Simulation summary

According to r2SCAN+rVV10, a free-standing (01-11) film of 6 cation layers cut from hexagonal (P-3m1) La2O3 (indexed on a 3.9 × 3.9 × 6.1 Å cell, 2×1 cell, with 5 HF taken up on each face per 55 Å² cell) (remark: not checked against measurements) has a surface stress fxx (x along the 7.86 Å cell edge, tensile > 0) of 0.15 N/m, a surface stress component perpendicular to the 7.86 Å axis (positive in tension) of -0.83 N/m and a surface shear stress magnitude along the 7.86 Å cell vector of 0.13 N/m.